RPBE gives In migration along the hcp Ru (11-22)[1-100] symmetric tilt GB (remark: the same calculation in r2SCAN missed its lab check) a migration barrier of the pair of substitutional In and a vacancy on Ru sites (along [1-100]) of 2.20 eV and a migration barrier of the pair of substitutional In and a vacancy on Ru sites (along [11-2-3]) of 1.79 eV.